Computed values

compound & space group & theory & result \\
\hline
rhombohedral gallium(II) sulfide & R3m & r2SCAN+rVV10 & average Bader charge of Ga 0.88 e; average Bader charge of S -0.88 e \\
monoclinic CaNiSi & C2/m & r²SCAN & average Bader charge of Ca 1.36 e; average Bader charge of Ni -0.83 e; average Bader charge of Si -0.54 e \\
Ca2AgSn2 & C2/m & r²SCAN & average Bader charge of Ca 1.38 e; average Bader charge of Ag -0.72 e; average Bader charge of Sn -1.02 e \\
FeCoIrAl & F-43m & r²SCAN & average Bader charge of Fe 0.63 e; average Bader charge of Co -0.32 e; average Bader charge of Ir -2.41 e; average Bader charge of Al 2.10 e \\
Na5Bi(P2O7)2 & P-1 & r²SCAN & average Bader charge of Na 0.90 e; average Bader charge of Bi 2.11 e; average Bader charge of P 3.86 e; average Bader charge of O -1.57 e \\
orthorhombic Ba4Cu2Sc2O9 & Fmmm & r2SCAN+U & average Bader charge of Ba 1.54 e; average Bader charge of Cu 0.87 e; average Bader charge of Sc 2.07 e; average Bader charge of O -1.34 e \\
La2RhBi4 & P-4m2 & r2SCAN+rVV10 & average Bader charge of La 1.50 e; average Bader charge of Rh -0.90 e; average Bader charge of Bi -0.52 e \\
tetragonal Sr2Cu3AuGa4 & P-4m2 & r²SCAN & average Bader charge of Sr 1.38 e; average Bader charge of Cu -0.47 e; average Bader charge of Au -1.03 e; average Bader charge of Ga -0.08 e \\